According to DFT (r2SCAN), interstitial Sb (Sb_i) diffusion in WC (P-6m2, No. 187) has a Bader charge on Sb at the saddle point of 0.51 e, a μ(Sb) at the transition state of 0 μB, a transition-state relaxation volume of 26.8 Å3, a nearest antimony-carbon distance at the transition state of 2.00 Å and a nearest antimony-tungsten distance at the transition state of 2.40 Å.
According to DFT (r2SCAN), vacancy-mediated Sb diffusion in HfN (Fm-3m, No. 225) (on N's site, paired with a vacancy of N) has an antimony Bader net charge in the minimum-energy state of -1.39 e, a magnetic moment of Sb in the lowest-energy state of 0 μB, a ΔV_rel (ground state) of 22.8 Å3, a closest Sb-Hf contact in the lowest-energy structure of 2.55 Å and a closest Sb-N contact in the lowest-energy structure of 3.17 Å.
According to DFT (r2SCAN), vacancy-mediated Sb diffusion in Al3Ru2 (I4/mmm, No. 139) (starting from Sb on Ru's site and a vacancy of Ru, whose lowest pair has Sb moved to Al's site) has a Bader charge on Sb at the saddle point of -1.16 e, a μ(Sb) at the transition state of 0 μB, a transition-state relaxation volume of 15.8 Å3, a nearest antimony-aluminum distance at the transition state of 2.72 Å and a nearest antimony-ruthenium distance at the transition state of 2.80 Å.
According to DFT (r2SCAN), Sb migration by the vacancy mechanism in ZrC (Fm-3m) (on Zr's site, paired with a vacancy of Zr) has a Bader charge on Sb at the saddle point of 0.68 e, a μ(Sb) at the transition state of 0 μB, a transition-state relaxation volume of 12.7 Å3 and a nearest antimony-carbon distance at the transition state of 2.15 Å.
According to DFT (r2SCAN), Sb migration by the vacancy mechanism in W (Im-3m) (on W's site, paired with a vacancy of W) has a Bader charge on Sb at the saddle point of -0.34 e, a μ(Sb) at the transition state of 0 μB, a transition-state relaxation volume of -1.1 Å3 and a nearest antimony-tungsten distance at the transition state of 2.76 Å.
According to DFT (r2SCAN), Sb_Cu in a-Cu50Zr50 (mean over sites) (remark: a learned potential made the glass) has a Bader partial charge of antimony of -1.36 e, a Bader region volume of the Sb atom of 26.2 Å3, a magnetic moment of the antimony atom, m(Sb) of 0 μB and a nearest-neighbor distance of Sb of 2.58 Å.
At the r2SCAN on r2SCAN+rVV10 geometries level, a Sb atom (in C6H18ClSb2Si2; bonded to 2 Si and Sb) of the adsorbed product of the step O-SbCl2* + Sb(SiMe3)3 → O-SbCl(Sb(SiMe3)2)* + SiMe3Cl (earlier: SbCl3 binds at O-H and loses Cl as HCl) on α-cristobalite SiO2(101) surface with 4.9 single silanol groups per nm² (coverage 0.61 per nm²) (remark: the product may have lower forms; less sure, as electrons probably drifted into a level that the hole pulls down) shows a final-state Bader charge of Sb, including the core-hole charge of -0.65 e and a Bader electrons gained by the adsorbate upon core-hole creation (overestimates the charge transfer) of 0.14.
At the DFT (r2SCAN) level, an extra Sb atom in amorphous W4N (relaxed from the largest voids, mean over sites) (remark: a learned potential made the glass) shows a net atomic charge of Sb from Bader analysis, saddle point of the easiest hop of -0.38 e, a VB(Sb) at the TS of the lowest-Ea hop of 20.3 Å3, a magnetic moment on Sb at the transition state for the lowest-energy-barrier hop of 0 μB and a nearest-neighbour distance of Sb at the saddle point of the lowest-barrier hop of 2.57 Å.